First-principles data

SrCaAu2Ga2 (space group P-3m1, trigonal) (uniaxially strained by -0.75% along [1-100]) was studied in HISS, where its average DOS within approximately ±0.2 eV of the Fermi level equals 0.416 states/eV per atom, its strain energy per atom equals 0.428 meV atom⁻¹ and its applied uniaxial stress (σ > 0 for tension) equals -0.685 GPa. Ta2RuAl (space group Immm, orthorhombic) was studied in MS2, where its average DOS within approximately ±0.2 eV of the Fermi level equals 0.655 states/eV per atom and its mean carrier speed at the Fermi energy equals 4.002 10⁵ m/s.